DFT results

CCSD(T) with measured sublimation enthalpies run on the reaction Ir(CH2CHCHCH2)Cp(g) + 30/13 H2O(g) → Ir(s) + 10/13 CpH(g) + CH2CHCHCH2(g) + 15/13 CO2(g) + 5/2 H2(g) finished: ΔHr at 298 K = 0.77 eV
CCSD(T) with measured sublimation enthalpies run on reaction MoBr4(g) + 2 H2O(g) → Mo(s) + O2(g) + 4 HBr(g) finished: ΔHr at 298 K = 4.92 eV
ωB97M(2) with measured sublimation enthalpies run on reaction RhCp(CO)2(g) + 17/6 H2(g) → Rh(s) + 2/3 CpH(g) + 2 CO(g) + 5/3 CH4(g) (remark: the same calculation in ωB97M-V missed its lab check) finished: ΔHr at 298 K = -0.81 eV
CCSD(T) with measured sublimation enthalpies run on the reaction Ru(EtCp)(dmpd)(g) + 28 O3(g) → Ru(s) + 14 CO2(g) + 10 H2(g) + 28 O2(g), dmpd: 2,4-dimethylpentadienyl finished: ΔHr at 298 K = -100.10 eV